Computed values

Pt3K2 [P63/mmc] | r²SCAN+rVV10 | formation energy -0.06 eV/atom
Cd3Si13P12Cl10 [P3] | r²SCAN+rVV10 | formation energy -0.63 eV/atom
Rb3Co2O5 [Pm] | r²SCAN+U | formation energy -1.38 eV/atom
SnKSb [P63mc] | HSEsol | formation energy -0.37 eV/atom